## α-cristobalite SiO2(101) with 4.9 single silanols per nm², band of the O-H stretch of OH bonded to Hf (the lower in wavenumber of 2 such; one mode per cell) at the reacting site after the step Hf-O-H* + SiMe3(NMe2) → Hf-O-SiMe3* + HNMe2 (earlier: HfCl4 binds at O-H and loses Cl as HCl, then H2O replaces the grafted group's Cl with OH, releasing HCl (three times)), 1.6 nm² cell
rev-vdW-DF2 results
remark: not checked against measurements; another conformer than in r2SCAN+rVV10; the product may have lower forms
IR intensity per cell from the dynamic dipole normal to the surface: 15 km/mol

## hydroxylated (-111)-oriented monoclinic HfO2 surface with 2.3 × 10¹⁴ terminal and 2.3 × 10¹⁴ bridging OH per cm², band of the Mo-O stretch of O bonded to three Hf and Mo (mixed with the symmetric Mo-F stretch of F bonded to Hf and Mo; one mode per cell) at the reacting site after the step O-H* + MoF6 → O-MoF5* + HF, 1.3 nm² per periodic cell
rev-vdW-DF2 results
remark: not checked against measurements; other bonds also changed, which the equation doesn't show; the product may have lower forms
IR intensity per cell from the dynamic dipole normal to the surface: 150 km/mol

## otherwise H-covered Si(110), band of the symmetric C-H stretch of CH3 bonded to Si (one mode per cell) at the reacting site before the step SiH2CH3* → SiH* + CH4(g) (at two bonded surface atoms (Si-SiH2CH3 and Si-H)), 1.3 nm² cell
rev-vdW-DF2 results
remark: not checked against measurements
IR intensity per cell from the dynamic dipole normal to the surface: 2.6 km/mol

## bare Ru(0001), band of the symmetric Ru-N stretch of N bonded to two C and two Ru (mixed with the motion of the slab's own bonds; one mode per cell) at the reacting site after the step SiMe3* → SiMe2* + Me* (earlier: SiMe3(NMe2) dissociates at its bond to NMe2), 1.0 nm² cell
rev-vdW-DF2 results
remark: not checked against measurements; the product may have lower forms
IR intensity per cell from the dynamic dipole normal to the surface: 0.8 km/mol

## hydroxylated α-Al2O3(1-102), with 4.1 terminal OH and 4.1 bridging OH per nm², band of the O-H stretch of OH bonded to Al (one mode per cell) at the reacting site before the step O-H* + SiMe3(NMe2) → O-SiMe3* + HNMe2, 1.2 nm² cell
rev-vdW-DF2 results
remark: not checked against measurements
IR intensity per cell from the dynamic dipole normal to the surface: 15 km/mol

## β-Si3N4(0001) (NH2: 6.0 nm⁻², NH: 6.0 nm⁻²), band of the twist of NH2 bonded to Ru and Si (mixed with the wag of NH2 bonded to Ru and Si; one mode per cell) at the reacting site after the step Ru(chd)(CO)3 → Ru(chd)(CO)2* + CO (chd = 1,3-cyclohexadiene), 1.5 nm² per periodic cell
GGA-PBEsol results
remark: not checked against measurements; the product may have lower forms
IR intensity per cell from the dynamic dipole normal to the surface: 25 km/mol

## amorphous InGaZnO4 surface with 6.9 OH groups per nm², band of the O-H stretch of OH bonded to In and Zr (mixed with the O-H stretch of OH bonded to Ga; one mode per cell) at the reacting site after the step O-ZrCl3* + H2O → O-ZrCl2(OH)* + HCl (earlier: ZrCl4 binds at O-H and loses Cl as HCl), 1.2 nm² per periodic cell
r²SCAN+rVV10 results
remark: not checked against measurements; one small patch, and a learned potential made the glass; other bonds also changed, which the equation doesn't show; the product may have lower forms
IR intensity per cell from the dynamic dipole normal to the surface: 3.2 km/mol

## Si0.5Ge0.5(100)-(2×1), with one H on each dimer atom, band of the C-H stretch of CH2 bonded to C and N (the higher in wavenumber of 2 such; 2 modes per cell) at the reacting site after the step Si-H* + Hf(NEtMe)4 → Si-Hf(NEtMe)3* + HNEtMe, 1.2 nm² cell
rev-vdW-DF2 results
remark: not checked against measurements; one random arrangement of the alloy; the product may have lower forms
IR intensity per cell from the dynamic dipole normal to the surface: 3.2 km/mol

## zinc-blende ZnS(110) with 1 ML of H2S (one per surface Zn), one-third dissociated into SH and H, band of the rock of SH2 bonded to Zn (mixed with the wag of SH2 bonded to Zn; 2 modes per cell) at the reacting site after the step S-H* + SiMe3(NMe2) → S-SiMe3* + HNMe2, 1.2 nm² per periodic cell
GGA-PBEsol results
remark: not checked against measurements; the product may have lower forms; rough, from few k-points
IIR per cell (in-plane, x + y): 36 km/mol

## clean (111) surface of gold, band of the rock of CH3 bonded to Si (the highest in wavenumber of 3 such; 3 modes per cell) at the reacting site after the step SiMe3(NMe2) → SiMe3* + NMe2*, 1.2 nm² per periodic cell
r²SCAN+rVV10 results
remark: not checked against measurements; the real surface's full reconstruction is left out; the product may have lower forms
IR intensity per cell from the dynamic dipole normal to the surface: 75 km/mol